Simulation summary

| Crystal | Space group | System | Functional | Remark | Computed band gap [eV] |
|---|---|---|---|---|---|
| Cd2HgO3 | R-3m | (11-20) surface, 5.1 Å film | vdW-DF2 | doubtful: the gap is so narrow that the bands may be crossed or inverted | 0.05 |
| HgCdS₂ | Pna2₁ | (100) facet, slab thickness = 10.8 Å | DFT-LDA | - | 0.86 |
| Mo₂SSe₂Te | Cm | nanosheet, 4L | rVV10 | - | 0.45 |
| CoNb₂Si₂ | C2/m | - | hybrid DFT (HSE06) | - | 0.00 |